Simulation summary

Q: What does DFT-r2SCAN give for K4MgW3O12 (space group P-1, triclinic)?
A: The nearest neighbours (W–O) is 1.76 Å, the nearest neighbours (Mg–O) is 1.99 Å and the nearest neighbours (K–O) is 2.61 Å.

Task: estimate the DFT-r2SCAN result for ordered Sc0.25Al0.75N (space group Cm, monoclinic).
Answer: mean Bader charge (Sc) 1.87 e, mean Bader charge (Al) 2.48 e and mean Bader charge (N) -2.32 e

Task: estimate the r2SCAN+U+rVV10 result for KSr2TiCl8 (space group P2/m).
Answer: energy above hull 83 meV/atom and density 2.57 g/cm³

Q: What does DFT-r2SCAN give for Nb4In2CN (space group P-3m1)?
A: The colour CIELAB (L*) is 75, the colour CIELAB (a*) is 1, the colour CIELAB (b*) is -2 and the colour CIELAB (C*) is 3.

Q: What does DFT-HSE06 give for Ba3IrO7 (space group P4/mbm, tetragonal)?
A: The theoretical least direct gap is 0.32 eV.

Q: What does r2SCAN+rVV10 give for CrTiV2O10 (space group P-4m2, tetragonal)?
A: The distance to the next valence band is 0.00 eV.

Q: What does DFT-r2SCAN give for Nb2FeSi3 (space group P63/mmc, hexagonal)?
A: The states at the Fermi level per eV per atom of its element (Nb 4d) is 0.49, the states at the Fermi level per eV per atom of its element (Fe 3d) is 0.70 and the states at the Fermi level per eV per atom of its element (Si 3p) is 0.066.

Q: What does r2SCAN+rVV10 give for CeYbSe3 (space group Cmcm, orthorhombic)?
A: The plasma frequency is 0.47 eV, the rms Fermi velocity is 0.34 ×10⁵ m/s, the resistivity times mean free path is 93.4 ×10⁻¹⁶ Ω m², the lowest plasma frequency is 0.31 eV, the highest plasma frequency is 0.63 eV and the resistivity times mean free path along best axis is 58.7 ×10⁻¹⁶ Ω m².

Task: estimate the DFT-r2SCAN result for ZnAsF5 (space group C2/c, monoclinic).
Answer: hydrostatic bulk modulus 20.6 GPa

Q: What does DFT-r2SCAN give for Zr3NiAl3Ge2 (space group P-62m, hexagonal)?
A: The interband ε2 (0.5 eV) is 42, the interband ε2 (0.75 eV) is 34, the interband ε2 (1 eV) is 23, the interband ε2 (1.25 eV) is 26, the interband ε2 (1.5 eV) is 29 and the interband ε2 (2 eV) is 21.

Task: estimate the r2SCAN+rVV10 result for MnV2Te6 (space group C2/m, monoclinic).
Answer: sizes of spin moments (with spin-orbit coupling, Mn) 3.50 μB, sizes of spin moments (with spin-orbit coupling, V) 1.73 μB and sizes of spin moments (with spin-orbit coupling, Te) 0.14 μB

Q: What does DFT-r2SCAN give for V3W5 (space group P4/mmm)?
A: The volume is 14.8 Å³ per atom.

Task: estimate the DFT-r2SCAN result for Mg2AgAu (space group P4/mmm, tetragonal).
Answer: electrons per atom (filled shells, Ag 4d) 9.9, band centre from the Fermi level (filled shells, Ag 4d) -5.45 eV, electrons per atom (filled shells, Au 5d) 9.8 and band centre from the Fermi level (filled shells, Au 5d) -5.04 eV

Q: What does DFT-r2SCAN give for Zn11Ga17Al (space group Cm, monoclinic)?
A: The formation energy is 0.10 eV per atom.

Task: estimate the r2SCAN+rVV10 result for TlCuRuCl6 (space group P21).
Answer: mean electron effective mass 14.00 electron masses

Task: estimate the r2SCAN+U shifted to the HSE06 gap result for Na2NiPtO4 (space group P2/m, monoclinic).
Answer: refractive index at long wavelengths 2.13, electronic permittivity 4.56, refractive index at 589 nm 2.21, birefringence at long wavelengths 0.220, birefringence at 589 nm 0.251 and onset of direct absorption at 1 per μm 3.13 eV

Task: estimate the DFT-r2SCAN result for Y2MgTiN (space group P4/mmm, tetragonal).
Answer: field gradient Vzz (Y) -8.24 ×10²¹ V/m², field gradient's asymmetry (Y) 0.59, field gradient Vzz (Mg) 0.43 ×10²¹ V/m², field gradient's asymmetry (Mg) 0.38, quadrupole coupling size (Mg) 2.08 MHz and highest NQR line (Mg) 0.607 MHz

Task: estimate the DFT-r2SCAN result for CoAuS2 (space group R-3m, rhombohedral).
Answer: energy above hull 0.0 meV/atom, cohesive energy 3.96 eV/atom, density 7.89 g/cm³ and formation energy with spin-orbit coupling -0.436 eV/atom

Q: What does r2SCAN+rVV10 give for Rb4BiNp3S8 (space group R-3m, rhombohedral)?
A: The site moments (Np) is 3.67 μB.

Q: What does DFT-r2SCAN give for Er2Ni2Sn (space group P4/mbm, tetragonal)?
A: The interband ε2 (0.5 eV) is 51, the interband ε2 (0.75 eV) is 59, the interband ε2 (1 eV) is 30, the interband ε2 (1.25 eV) is 26, the interband ε2 (1.5 eV) is 26 and the interband ε2 (2 eV) is 19.

Task: estimate the DFT-r2SCAN result for Sr2MgAl7 (space group P-4m2, tetragonal).
Answer: nearest neighbours (Al–Al) 2.61 Å, nearest neighbours (Mg–Al) 2.75 Å and nearest neighbours (Sr–Al) 3.40 Å

Q: What does DFT-r2SCAN give for La4Rh2In5 (space group P2/m)?
A: The reflectance (450 nm) is 50 %, the reflectance (550 nm) is 54 %, the reflectance (633 nm) is 59 % and the reflectance (650 nm) is 60 %.

Q: What does r2SCAN+U give for Ca3FeScSi3O12 (space group Ia-3, cubic)?
A: The nearest neighbours (Si–O) is 1.64 Å, the nearest neighbours (Fe–O) is 2.04 Å, the nearest neighbours (Sc–O) is 2.08 Å and the nearest neighbours (Ca–O) is 2.37 Å.

Task: estimate the r2SCAN+U result for CaLaV2O6 (space group Pm).
Answer: energy above hull 0.0 meV/atom and density 5.46 g/cm³

Task: estimate the r2SCAN+U result for Ba2CrZrO6 (space group I4/mmm, tetragonal).
Answer: hole mass (in the ab plane) 4.4 m_e and hole mass (along c) 2.2 m_e

Task: estimate the r2SCAN+U result for K2CoCl2F4 (space group C2/m, monoclinic).
Answer: mean spins with what they induce (Co) 1 μB

Q: What does DFT-r2SCAN give for Mg14NiZn (space group P-6m2, hexagonal)?
A: The formation energy is 0.03 eV per atom.

Task: estimate the r2SCAN+rVV10 result for Ce3EuO4Br4 (space group P4mm, tetragonal).
Answer: nearest neighbours (Ce–O) 2.28 Å, nearest neighbours (Eu–O) 2.39 Å, nearest neighbours (Ce–Br) 3.21 Å and nearest neighbours (Eu–Br) 3.21 Å

Task: estimate the r2SCAN shifted to the HSE06 gap result for Na2Ag2CdCl6 (space group C2/m).
Answer: refractive index at 589 nm (at 15° from a) 1.83, refractive index at 589 nm (along b) 1.84 and refractive index at 589 nm (at 34° from c) 1.84

Task: estimate the DFT-r2SCAN result for Pd2Pt3Ga8 (space group Cmmm, orthorhombic).
Answer: formation energy -0.54 eV per atom

Q: What does DFT-r2SCAN give for ScHfPt2 (space group Cmcm, orthorhombic)?
A: The resistivity times mean free path along worst axis is 43.9 ×10⁻¹⁶ Ω m².

Q: What does r2SCAN+U give for NdMn2O5 (space group Pbam)?
A: The hole mass (along c) is 4.8 m_e and the hole mass (along a) is 4.8 m_e.